[r²SCAN] amorphous gallium zinc oxide with an atomic Ga:Zn ratio of 2:1, Ga atom (bonded to 4 O; 3.85 Å from the defect) at an O vacancy holding one H (charge -1; as H on metal; the missing O was bonded to 2 Ga and 1 Zn; nearest metals Ga at 1.8 Å, Ga at 1.9 Å, Ga at 3.1 Å, Ga at 3.1 Å and Zn at 3.3 Å) (remark: such values missed their lab check; a learned potential made the glass; metals trap two of the electrons): ⁷¹Ga C_Q = -22.5 MHz, quadrupolar asymmetry parameter ηQ = 0.67
[one-shot HSE06 on r²SCAN+rVV10 orbitals and geometries] a free-standing (11-20) film of 8 cation layers cut from hexagonal (P-3m1) La2O3, indexed on a 3.9 × 3.9 × 6.1 Å cell, with 4 H2O taken up on each face per 41 Å² cell (remark: this method missed its lab check; some molecules are loosely bound and turn easily; sensitive to the arrangement of H; the k-mesh can miss a band edge): ionisation energy I from bulk Ev at the face with higher E_vac = 6.34 eV, bulk-referenced IP of the surface with the lower vacuum energy = 6.16 eV
[HSE] polar orthorhombic HfO2 (Pca21, No. 29), Zr_Hf-Ti_Hf pair, charge -2, spin 1, about C1 symmetry, nucleus: O with 1 Zr at 2.04 Å and 2 Hf at 2.10 to 2.14 Å, 3.56 Å from the atom with the most spin (remark: the electron may be partly the host's own): Np↑ − Np↓ in the atom's PAW sphere = 0.004 electrons
[r²SCAN ΔSCF] amorphous In-Ga oxide (In:Ga = 1:1), O atom (neighbours Ga at 1.87 Å (which has 4 O), Ga at 1.99 Å (5 O), In at 2.06 Å (4 O); 3.91 Å from the defect) at an O vacancy (charge 0; the missing O was bonded to 3 Ga; nearest metals Ga at 1.4 Å, Ga at 1.9 Å, Ga at 2.3 Å, In at 3.4 Å and Ga at 3.7 Å) (remark: not checked against measurements; a learned potential made the glass): core-electron binding energy shift ΔCEBE of O 1s from the O mean in the defect-free film = -0.26 eV